DFT results

K2Cd2Te2S (C2/m); DFT-HSE06; calculated smallest direct band-gap energy Eg,dir 2.44 eV; calculated Eg^SOC 2.23 eV; calculated minimum direct band gap with spin-orbit coupling 2.23 eV
orthorhombic K2UW2O10 (Pnma); r²SCAN shifted to the HSE06 gap; n∞ 1.94; electronic dielectric constant 3.78; optical constant n at 589 nm 1.99; long-wavelength Δn 0.017; optical anisotropy Δn (589 nm) 0.034; Abbe number (νd) 27